First-principles data

Formula & Space group & Case & Theory & Result \\
\hline
AlN & - & Co$_{\mathrm{Al}}$ defect, charge -2, spin 1, about C1 symmetry, nucleus: N with 3 Al at 1.81 Å and 1 Co at 2.14 Å, 2.14 Å from the atom with the most spin & HSE & isotropic hyperfine parameter A$_{iso}$ of ¹⁴N 2.35 MHz; nitrogen-14 anisotropic hyperfine parameter (A∥ − a)/2 0.59 MHz; ¹⁴N quadrupole coupling constant e²qQ/h 0.39 MHz; quadrupole asymmetry parameter 0.17; site spin magnetisation (Voronoi-cell integration) 0.002 electrons; s-orbital spin population in the atom's PAW sphere 0.001 electrons \\
HfZrO4 & Pc & F on O's site next to W on Hf's site, polar orthorhombic phase, Hf and Zr in alternate (001) planes, charge +1, spin 1, on the O site with 2 Hf and 1 Zr at a mean 2.11 Å, about C1 symmetry, nucleus: F with 1 W at 2.14 Å, 1 Hf at 2.29 Å and 1 Zr at 2.31 Å, part of the defect, 2.14 Å from the atom with the most spin & PBEsol on HSE06 geometries & site spin magnetisation (Voronoi-cell integration) 0.059 electrons \\